Calculated properties

When an isolated 1.83 nm thick (100) slab of tantalum phosphide (space group I4_1md, #109) (11-atomic-layer-thick film) is calculated with r2SCAN meta-GGA (remark: magnetic here, unlike the bulk, perhaps spuriously; functionals differ widely on its moments), the maximum atomic magnetic moment is 0.29 Bohr magnetons, the min. on-site moment μ_min (negative if antiparallel to μ_max) is -0.05 Bohr magnetons and the net total of the atom-resolved magnetic moments (44-atom cell) is 0.56 Bohr magnetons.
When the reaction H2S(g) → SH* + H* (dissociative adsorption; SH goes to the Ga atom and H to the P atom) at two bonded surface atoms (bare Ga and bare P) on bare GaP (110) surface (calculated in a cell of 1.25 square nanometers) is calculated with r2SCAN+rVV10 (remark: its k-points omit Γ, so the gap may be too wide), the energy of the slab's highest occupied state with respect to vacuum prior to reaction is -5.79 eV and the lowest unoccupied energy level of the starting slab with respect to vacuum is -3.92 eV.
We ran r2SCAN + T-matrix and Boltzmann transport on the Si(O) defect in indium gallium zinc oxide (space group R3m, #160) (ordered cell, (1 Zn, 3 In) environment of the O site, charge +4, Si off-site relaxation like a vacancy–interstitial pair, without free-carrier scattering, directional average) (remark: this method missed its lab check on dopants that give free carriers; the defect's scattering is probably a little low; the real, disordered material conducts heat much less well; rough, as an atom is too loosely held to be harmonic) and found that its lattice thermal conductivity κ_L (300 K, 1e17 defects/cm³) is 23.9 W/mK, its lattice thermal conductivity at 300 K for a defect concentration of 1 × 10¹⁸ cm⁻³ is 23.4 W/mK, its phononic thermal conductivity at 300 K with 1 × 10¹⁹ defects per cubic centimetre is 19.9 W/mK and its κ_ph (T = 300 K, N_def = 1 × 10²⁰ cm⁻³) is 11.3 W/mK.
We ran HSE06 hybrid DFT on a C vacancy near the nitrided SiO2/4H-SiC interfaces on both polar faces (1.3 Å into the 4H-SiC from interface 1, the Si face, (0001), of 4H-SiC against nitrided SiO2, at a site bonded to 4 Si) (remark: one site in one model; the defect moves or rebonds away from this site; this method missed its lab check) and found that its Fermi level above the amorphous SiO2 VBM at which charge states +1 and 0 have equal formation energy is 4.44 eV and its E_c − E(+1/0), amorphous SiO2 is 3.03 eV.
We ran r2SCAN meta-GGA on O on As's site next to interstitial H in zinc-blende GaAs (space group F-43m) (net spin 0 μB at charge +2 and 1 μB at charge +1) (remark: one charge is never the lowest (negative U); one vibration describes it poorly; such barriers missed their lab check, and real ones can be far lower) and found that its classical hole-capture energy barrier from the crossing of the configuration-coordinate curves, initial charge +1 is 0.05 eV and its Marcus-theory energy barrier to hole capture, initial charge +1 is 0.02 eV.
We ran PBEsol on HSE06 geometries on the (Se(Si)–As(Si)) defect complex in diamond cubic silicon (space group Fd-3m, #227) (charge 0, spin 1/2, about C3v symmetry, nucleus: As with 3 Si at 2.38 Å, part of the defect, 4.05 Å from the atom with the most spin) (remark: probably depends on the cell's size; rough, as it's sensitive to the k-mesh; the isotropic part lacks core polarization; in a test radical the isotropic part was over 25% off the all-electron value) and found that its ⁷⁵As isotropic hfcc is 78.8 MHz and its axial hyperfine interaction parameter b for ⁷⁵As (where A∥ = a + 2b) is 0.35 MHz.
We ran PBEsol ΔSCF on r2SCAN+rVV10 geometries on a Si atom (bonded to 4 Cl, and to 2 O of the surface) of intact adsorbed SiCl4 on hydroxylated m-ZrO2(-111) slab with 4.5 bridge-bonded OH per nm² of surface (0.75 nm⁻² coverage) (remark: its lab check passed, but had no case like this; partly dissociated, with a bond stretched by over 18%; a bond of the surface opens) and found that its E_B(Si 2p3/2) (adsorbate-free surface E_vac = 0, calibrated to one experimental line) is 107.53 eV.
When the O atom (of those within 4 Å) whose 1s level changes most at an O vacancy (charge +2) in amorphous In-Zn mixed oxide with a molar In-to-Zn ratio of 1:3 is calculated with LAK ΔSCF on r2SCAN geometries (remark: not checked against measurements; a learned potential made the glass; some sites include a lasting rearrangement of the glass), the dispersion (1 s.d.) of oxygen 1s core-level shifts among 34 sites is 0.38 eV.
We ran ωB97M-V/C-PCM//B3LYP-D4 on the aqueous oxidation of the Si-H bond of Si(SiH3)(OH)2-H (a cluster model of silicon) by H2O2 with F⁻ (3 further explicit waters, etchant at 1 mol/L, its parts already together, an alternative to the lowest path found, multistep oxidation) (remark: this method missed its lab check; probably too high, as this functional overestimates saddles with a long O-O bond) and found that its overall free-energy barrier ΔG‡ (25 °C, largest climb from the reactants or any earlier minimum) is 105.9 kJ/mol.
We ran PBEsol on HSE06 geometries on the (B(Al)–B(Al)) defect complex in wurtzite aluminum nitride (space group P6_3mc, #186) (charge -1, spin 1/2, about C1 symmetry, nucleus: Al with 4 N at 1.88 to 1.93 Å, 2.47 Å from the atom with the most spin) (remark: this charge is never the stable one) and found that its ²⁷Al quadrupolar coupling constant is -2.02 MHz and its atomic spin population (Voronoi partitioning) is 0.066 electrons.
We ran rev-vdW-DF2 on an ordered monolayer of the phosphonic acid C18H39O3P (R-PO(OH)2 → RPO3H* + ½ H2, R = octadecyl) on clean Ru(0001) (packing density 3.97 molecules/nm², 1 per supercell) (remark: this kind of calculation missed its lab check; such tilts were far too large) and found that its chain tilt with respect to the substrate normal is 47 °.
We ran r2SCAN meta-GGA on Zn diffusion in the Mo bulk (remark: this method missed its lab check) and found that its E_m of the substitutional Zn–Mo vacancy pair is 1.48 eV.
We ran rev-vdW-DF2 on the reaction SiH2Cl2* → SiHCl2* + H* on Si-terminated CoSi2(111) precovered with 1.8 PF3 per nm² (1.12 nm² cell) and found that its Si-H separation at the saddle point for the dissociating bond is 1.54 angstrom, its modulus of the imaginary harmonic frequency of the transition structure on a rigid slab is 60 cm-1, its Q_ads^TS (Bader, net) is -0.02 e and its zero-point energy contribution to the forward activation barrier is -0.05 eV.
When zirconium nitride (space group Fm-3m, #225) (uniaxial strain ⊥ (100), zero transverse strain) is calculated with r2SCAN meta-GGA (remark: past the first instability in r2SCAN), the ΔV/V_0 at 12% tensile strain is 12.0 %, the ΔV/V_0 at 15% tensile strain is 15.0 % and the ΔV/V_0 at 18% tensile strain is 18.0 %.
When an O atom (bonded to 1 In and 2 Zn; 3.01 Å from the defect) at an O vacancy (charge 0; the missing O was bonded to 2 In and 2 Zn; nearest metals In at 1.7 Å, Zn at 2.1 Å, Zn at 2.4 Å, In at 2.6 Å and Zn at 3.2 Å) in amorphous In-Zn oxide (In:Zn = 1:2) is calculated with HSE06 on r2SCAN geometries (remark: such values missed their lab check; a learned potential made the glass; it may ionize in a larger cell), the C_Q (e²qQ/h) of ¹⁷O is 4.98 MHz.
When polar orthorhombic ZrO2 (space group Pca2_1) with 6.25% of the cations replaced by Ba and 12.5% by Nb (unstressed, disorder represented by a single Zr26Nb4Ba2O64 quasirandom cell) is calculated with r2SCAN meta-GGA (remark: not checked against measurements), the tr(ε_∞)/3 is 5.19.
We ran r2SCAN ΔSCF on r2SCAN+rVV10 geometries on an O atom (in HO2; bonded to O, and to 3 La of the surface) of the adsorbed product of the step OH* + H2O2 → OOH* + H2O on hydroxyl-terminated hexagonal La2O3(0001) with a surface OH density of 10.0 nm⁻² (0.83 nm⁻² coverage) (remark: its lab check passed, but had no case like this; one of several forms of this termination; the surface is metastable, as it has a lower form; the substrate's O line converged slowly; the product may have lower forms; a little less sure, as it converged slowly) and found that its ΔBE(O 1s) vs. the substrate peak is 3.12 eV and its core-hole screening contribution to the O 1s BE shift relative to the substrate signal is 0.97 eV.
When Cu(acac)2-based thermal ALD of copper on copper (111) with N2O as the reactant gas (doses: 10 Pa for 2 s then 100 Pa for 10 s, with 5 s purges, acac: acetylacetonate) is calculated with a mean-field microkinetic model on optB88-vdW//rev-vdW-DF2 (worse than guessing on published processes) (remark: this model missed its lab check; the precursor already loosens a ligand as it lands; the model has no sink for the precursor's carbon, so any that stays limits growth; saturation is unsure, as dense layers rebuild the surface; unlimited, CVD-like growth from an endless supply of gas, with solid C favoured), the net areal density of Cu atoms added per cycle at 400 °C is 100 atoms/nm².
We ran r2SCAN with HSE06 band edges on the Nb(Pb) defect in PZT 50/50 (space group R3m, #160) (3a site, 9-fold coordinated by O, average neighbour distance 2.77 Å, at the chemical potentials giving the lowest formation energy, μ_Nb = -4.46 eV and μ_Pb = 0 eV referenced to the elements) (remark: a lower state may be missing; not checked against measurements) and found that its formation energy in the +3 charge state with the Fermi level at the valence band maximum is -3.61 eV, its formation energy in the +2 charge state with the Fermi level at the valence band maximum is -1.11 eV, its formation energy in the +1 charge state with the Fermi level at the valence band maximum is 1.86 eV, its formation energy in the 0 charge state with the Fermi level at the valence band maximum is 5.09 eV and its formation energy for E_F in the middle of the band gap is 2.21 eV.
We ran r2SCAN meta-GGA on an O atom (bonded to 2 Ga and 2 Zn; 3.98 Å from the defect) at an O vacancy with two H 3.4 and 5.8 Å away (charge +2; as one H on metal and a hydroxyl; the missing O was bonded to 2 Ga and 1 Zn; the metals nearest to the vacant site are Ga at 1.7 Å, Ga at 2.0 Å, Zn at 2.2 Å, Ga at 3.3 Å and Zn at 3.4 Å) in amorphous Ga-Zn oxide (Ga:Zn = 2:1) (remark: such values missed their lab check; a learned potential made the glass; includes a lasting rearrangement of the glass) and found that its C_Q (e²qQ/h) of ¹⁷O is -2.83 MHz and its EFG asymmetry parameter η is 0.59.
We ran r2SCAN meta-GGA on an excess helium atom in a-Ta36Si14N50 (mean of the supercells, without zero-point correction) (remark: not checked against measurements; a cell of the glass isn't fully settled; the settled glass's own saddles weren't calculated, which makes the barrier unsure; the glass itself settled at a site, which makes this unsure; a most stable site has a host atom moved to another place, and a lower one may have been missed; for H in metallic glasses such barriers are mostly above the measured ones; a learned potential made the glass) and found that its diffusion activation energy is 2.61 eV.
When the insertion reaction Si(CH3)4 + GeH2 → CH3GeH2Si(CH3)2CH3 in the gas phase is calculated with PBE0-D3(BJ)//ωB97X-D3(BJ), the ΔH_r(T = 298 K) is -167.3 kJ/mol.
We ran DFT (PBEsol) on a cluster of 2 Ag atoms on α-cristobalite SiO2(101) terminated by 2.4 OSi(CH3)3 and 2.4 OH groups per square nanometer (no reaction with the surface) (remark: the same calculation in r2SCAN+rVV10 missed its lab check; may include a change of the surface itself; an atom lies within the surface; the flat form isn't level) and found that its relative energy of the upright or heaped isomer with respect to the flat-lying isomer is 0.05 eV.
When SiH3Cl* → SiH2Cl* + H* on the Si-terminated NbSi2(10-12) surface with 7.8 CH3/nm² preadsorbed (1.53 nm² of surface per periodic cell) is calculated with RPBE//rev-vdW-DF2 (remark: the surface itself rearranges; the layer rearranges into a higher form than its reference, and a lower one may exist; may include a further rebuilding of the surface), the transition-state energy relative to the separately adsorbed products is 0.55 eV and the difference in gas-referenced transition-state energy between the covered and clean surfaces (covered − clean) is 0.89 eV.
We ran r2SCAN meta-GGA on an O atom (bonded to 3 In and 1 Ga; 3.51 Å from the defect) at an O vacancy with one H 3.2 Å away (charge -1; as H on metal; the missing O was bonded to 3 In and 1 Ga; the metals nearest to the vacant site are Ga at 1.7 Å, In at 1.8 Å, In at 2.5 Å, Ga at 3.6 Å and Ga at 3.7 Å) in amorphous In-Ga oxide (In:Ga = 1:1) (remark: not checked against measurements; a learned potential made the glass; metals trap two of the electrons, and in HSE06 such forms are almost never as stable as charge +1; without the cell's charged background, about 0.2 eV higher per unit of positive charge; with the core hole its sign may differ) and found that its initial-state contribution to the O 1s binding energy shift from the average over O atoms in the defect-free film is -0.04 eV and its initial-state contribution to the O 1s binding energy shift, referenced to the same atom with no defect present is -0.19 eV.
When AlH(CH3)2* → AlH(CH3)* + CH3* on the (110) face of CoAl, Al/Co-terminated, with 3.3 CH2CHCH2 nm⁻² preadsorbed (0.91 nm² of surface per periodic cell) is calculated with harmonic transition-state theory on optB88-vdW//rev-vdW-DF2 (remark: the same calculation in rev-vdW-DF2 missed its lab check on clean surfaces' barriers; the saddle has no imaginary mode on a rigid slab; the barrier may be too low, as DFT didn't follow the whole path), the log10 of the rate constant of the forward reaction in s⁻¹ at 200 °C is 0.0, the log10 of the rate constant of the forward reaction in s⁻¹ at 300 °C is 2.2, the log10 of the rate constant of the forward reaction in s⁻¹ at 400 °C is 3.7, the log10(k_rev/s⁻¹) at 300 °C, per site at unit coverages is -3.7 and the log10 of the reactive sticking probability at 300 °C, assuming no blocking by the layer is 0.0.
When an In atom (with a share of the trapped electrons; neighbours O at 2.16, 2.18, 2.25, 2.39 and 2.46 Å; nearest metal In at 2.81 Å; 3.01 Å from the defect) at interstitial H (charge -1; as a hydroxyl; nearest metals Ga at 2.4 Å, In at 2.5 Å, In at 2.6 Å, In at 2.6 Å and In at 2.9 Å) in amorphous In-Ga mixed oxide with a molar In-to-Ga ratio of 2:1 is calculated with HSE06 on r2SCAN geometries (remark: such values missed their lab check, which had only other elements; a learned potential made the glass; it may ionize in a larger cell; metals trap two of the electrons, and in HSE06 such forms are almost never as stable as charge +1), the C_Q(¹¹⁵In) is -231 MHz and the EFG asymmetry parameter η is 0.71.
When the reaction SiH3CH3* → SiH2CH3* + H* on Si-terminated C54-TiSi2(111) precovered with 3.7 N(CH3)2 per nm² (1.36 nm² cell) is calculated with optB88-vdW//rev-vdW-DF2 (remark: the same calculation in rev-vdW-DF2 missed its lab check on clean surfaces' barriers; the barrier may be too high, as the path starts above the reactants' lowest state; the layer rearranges into a higher form than its reference, and a lower one may exist), the reaction barrier measured from the adsorbed reactant is 0.76 eV, the transition-state energy relative to the separately adsorbed products is 0.81 eV and the E_a,app (from the gas-phase reactant) is 0.36 eV.
We ran rev-vdW-DF2 on the reaction vtms* → Si(CH3)2(CHCH2)* + CH3* on Al/Cu-terminated η2-CuAl(001) (axes b < c < a) (vtms: vinyltrimethylsilane, SiC5H12) (remark: not checked against measurements) and found that its energy change of the surface reaction, each species adsorbed on its own is -0.17 eV.
We ran r2SCAN+rVV10 on a ferroelectric o-phase (Pca21) Hf0.5Zr0.5O2 (001) layer between two grounded W (110) contacts (8 cation planes thick, ordered alloy, bcc W strained to fit the film, abrupt single-domain model, polarization counted from cubic fluorite, with Sr in place of all the outermost cations and 1 O removed for each outermost cation at its top interface, polarized away from the top interface, at the interface that the polarization points toward) (remark: not checked against measurements) and found that its distance between the film's outermost cation plane and the first electrode plane is 2.54 angstrom, its rumpling of the electrode's first atomic plane is 0.33 angstrom, its Bader charge per unit area of the electrode half nearer the interface is -0.11 e/nm², its average net charge on the film's outermost oxygen atoms from Bader analysis is -1.26 e and its maximum height of the film's O atoms above its outermost cation plane is 0.87 angstrom.
When the (H(i)–Ga(Al)) defect complex in α-alumina (defect charge 0, electron spin 1/2, point symmetry ~C3) is calculated with HSE06 hybrid DFT (remark: this charge is never the stable one), the total spin population on the Al atoms is 0.01 electrons, the total spin population on the Ga atoms is 0.01 electrons, the total spin population on the H atoms is 0.64 electrons and the total spin population on the O atoms is 0.35 electrons.
We ran r2SCAN+rVV10 on F2 on clean monoclinic HfO2(001) (coverage 0.95 per nm², reacted: split into 2 × F (on Hf), 1 F-F bond opened) (remark: not checked against measurements; the surface is metastable, as it has a lower form) and found that its reaction energy for chemisorption from the gas, with reaction at the surface (negative = exothermic) is -6.70 eV.